Computed values

compound, space group, system, functional, remark, result
AgPtCuAl, Pmmm, -, HISS, doubtful: the cell and its end members may not have kept one structure, energy relative to the composition-weighted average of Pt₂CuAl and Ag₂CuAl in their P4/mmm forms 17.29 meV per atom
Ba₃Sc₄O₉, "R-3, #148", -, PBEsol, -, crystal density 5.388 g/cm^3; mean nearest-neighbour distance 2.181 Å; cell length a 5.752 Å; cell length c 23.74 Å; average distance from the Sc site to its 6 nearest neighbors 2.121 Å
Ba₂Sn₃O₈, "C2/m, #12", "(001) in-plane biaxial strain of +1.5%, no out-of-plane cell relaxation", HISS, -, "calculated direct gap E_g,dir 5.250 eV; E(ε) − E(0) 5.269 meV per atom; average in-plane normal stress (+ tensile, − compressive) 3.412 GPa"
Li₂TlI₃, "P-4m2, #115", under 4 GPa pressure, r2SCAN, -, "calculated direct gap E_g,dir 3.734 eV"
Rh2ZnIn, P4/mmm, -2% biaxial strain in the (110) plane, PET-OMat-S (machine-learned potential), -, minimum optical phonon frequency ω_min at the Γ point (imaginary modes negative) 117.2 cm-1
Li₂IrSb, "F-43m, #216", -, r2SCAN, -, ΔE_f -0.5 eV/atom
Ca₂Mg₃InZn₄, "C222, #21", -, PBEsol, -, ΔE_f -0.2 eV/atom
Cd₂Hg₂S₃Se, "Pmm2, #25", -, PET-MAD-S 1.6 (machine-learned potential), -, minimum optical phonon frequency ω_min at the Γ point (imaginary modes negative) 20.67 cm-1; mean phonon thermal conductivity κ_ph at a temperature of 300 K 0.763 W m-1 K-1; Tr(κ_L)/3 at room temperature with zero isotopic mass variance 0.768 W m-1 K-1